compound & case & method & remark & result \\
\hline
silanol-terminated SiO$_2$(101) in the α-cristobalite structure, α$_{OH}$ = 4.9 OH/nm² (single silanols only) & reaction O-Co(iPr-amd)* + HCOOH → O-Co(O2CH)* + HiPr-amd (co-reactant's ligand exchange; following O-H* + Co(iPr-amd)2 → O-Co(iPr-amd)* + HiPr-amd; the grafted Co is bonded to one O and one OH of the surface; iPr-amd = N,N'-diisopropylacetamidinato), surface cell area 1.63 nm² & rev-vdW-DF2//r2SCAN+rVV10 & r2SCAN+rVV10 missed its lab check on barriers; a lower path may exist; the reference surface isn't in its lowest form; the reference surface relaxed to a lower form & energy barrier measured from the adsorbed state 0.18 eV; TS energy vs. separated reactants -0.50 eV; energy barrier of the reverse surface reaction, from adsorbed products 0.81 eV; overall reaction barrier, maximum energy rise from any state to a subsequent state, including product desorption 1.64 eV \\
bare hexagonal La$_2$O$_3$(0001) & etch step COF2(g) → COF (on 1 La and 1 O) + F (on 3 La), with the surface's La-O formed (COF2 breaking its C-F bond), 1.20 nm² supercell & r2SCAN+rVV10 & not checked against measurements; the path starts from an adduct; the saddle covers only a later part of the step & activation energy E$_a$ with respect to the adsorbed reactant state 0.06 eV; E$_{TS}$ (relative to separated reactants) -1.95 eV \\
H-covered Si(001)-(2×1) with rebonded SB step edges, apart from the reacting sites & reaction Br* + H* → HBr(g) (recombinative desorption) at the two atoms of the upper terrace's last dimer (Si-Br and Si-H), surface cell area 4.73 nm² & HSE06-D3(BJ)//r2SCAN+rVV10 & r2SCAN+rVV10 missed its lab check on barriers; a structure isn't fully relaxed; no saddle was found & activation energy barrier (E$_a$) 3.01 eV \\
otherwise clean Ge(001)-2×1 & reaction GeCl3* → GeCl2* + Cl* (decomposition of an adsorbed fragment; the group's Cl moves to a surface Ge atom that is two bonds from its site, and its Ge atom bonds to a surface Ge atom that is bonded to its site) at neighbouring atoms of two dimers in one row (Ge-GeCl3 and Ge-Cl), 2.56 nm² cell & r2SCAN+rVV10 & this method missed its lab check on barriers; other bonds change too; the forward barrier counts from a state in which a bond has already changed; the surface rearranged as it relaxed & activation energy from the start of the reaction path 1.35 eV; reverse barrier 0.42 eV \\
4H-SiC(0001), with one H on each top Si atom & etch step (*C)3Si• + SF4(g) → (*C)3SiF + SF3(g) (the dangling bond taking F from SF4), 0.98 nm² cell & HSE06-D3(BJ)//r2SCAN+rVV10 with a ωB97M-V cluster correction & r2SCAN+rVV10 missed its lab check on barriers; on the hexagonally stacked one of this polytype's two terraces; semilocal DFT tends to lower or remove radicals' barriers & activation energy E$_a$ with respect to the adsorbed reactant state 0.73 eV; E$_{TS}$ (relative to separated reactants) 0.49 eV; backward activation energy E$_a$,b (adsorbed products as reference) 3.42 eV; effective barrier (largest energy rise from an earlier to a later state along the pathway, including desorption) 0.73 eV \\
wurtzite ZnO(0001) fluorinated with 5.6 bridging F nm⁻² & etch step *ZnF + HF(g) → *ZnF-F + H (on 1 O), where F is shared with Zn and Zn (HF splitting its H-F bond), initial-state d(Zn–O) = 1.93, 1.93, 1.94 Å, d(Zn–F) = 2.07 Å, 1.08 nm² surface cell & r2SCAN+rVV10 & not checked against measurements; a barrierless path may exist; the polar slab has an unscreened field & activation energy E$_a$ with respect to the adsorbed reactant state 1.16 eV; E$_{TS}$ (relative to separated reactants) 0.14 eV; reverse barrier 0.52 eV \\